| compound | symmetry | theory | remark | result |
|---|---|---|---|---|
| AgHg2InSe4 | I-42m | DFT (r2SCAN) | - | ω_max(Γ) of the simulation cell 199.7 cm^-1 |
| orthorhombic WTa | Cmme, #67 | PET-OMAD-S (machine-learned potential) | without LO-TO splitting | highest-frequency Γ mode without LO–TO splitting 194 cm^-1 |